Computed values

Crystal & Space group & Method & Result \\
\hline
BaSr$_{2}$In$_{6}$O$_{12}$ & P$\bar{6}$ & DFT-r2SCAN & mean atoms-in-molecules (AIM) charge on Ba 1.56 e; mean atoms-in-molecules (AIM) charge on Sr 1.58 e; mean atoms-in-molecules (AIM) charge on In 1.91 e; mean atoms-in-molecules (AIM) charge on O -1.35 e \\
TiPd$_{5}$In$_{4}$ & P4/mmm & DFT-r2SCAN & mean atoms-in-molecules (AIM) charge on Ti 1.54 e; mean atoms-in-molecules (AIM) charge on Pd -0.76 e; mean atoms-in-molecules (AIM) charge on In 0.56 e \\
Ti$_{6}$IrP$_{2}$ & P$\bar{6}$2m & DFT-r2SCAN & mean atoms-in-molecules (AIM) charge on Ti 1.14 e; mean atoms-in-molecules (AIM) charge on Ir -2.74 e; mean atoms-in-molecules (AIM) charge on P -2.05 e \\
C$_{12}$H$_{20}$O$_{4}$ & P2$_{1}$ & r²SCAN+rVV10 & mean atoms-in-molecules (AIM) charge on C 0.29 e; mean atoms-in-molecules (AIM) charge on H 0.05 e; mean atoms-in-molecules (AIM) charge on O -1.14 e \\
Y$_{6}$IrCu$_{5}$ & Cmmm & DFT-r2SCAN & mean atoms-in-molecules (AIM) charge on Y 1.54 e; mean atoms-in-molecules (AIM) charge on Ir -2.39 e; mean atoms-in-molecules (AIM) charge on Cu -1.38 e \\
Fr$_{2}$LiLuCl$_{6}$ & Fm$\bar{3}$m & r²SCAN+rVV10 & mean atoms-in-molecules (AIM) charge on Fr 0.88 e; mean atoms-in-molecules (AIM) charge on Li 0.92 e; mean atoms-in-molecules (AIM) charge on Lu 2.13 e; mean atoms-in-molecules (AIM) charge on Cl -0.80 e \\
ordered Na$_{0.5}$Li$_{0.5}$NiF$_{3}$ & R3 & r²SCAN+U & mean atoms-in-molecules (AIM) charge on Na 0.90 e; mean atoms-in-molecules (AIM) charge on Li 0.92 e; mean atoms-in-molecules (AIM) charge on Ni 1.49 e; mean atoms-in-molecules (AIM) charge on F -0.80 e \\
C$_{8}$H$_{8}$Br$_{2}$O$_{6}$ & P2$_{1}$/c & r²SCAN+rVV10 & mean atoms-in-molecules (AIM) charge on C 0.42 e; mean atoms-in-molecules (AIM) charge on H 0.51 e; mean atoms-in-molecules (AIM) charge on O -1.24 e; mean atoms-in-molecules (AIM) charge on Br -0.03 e \\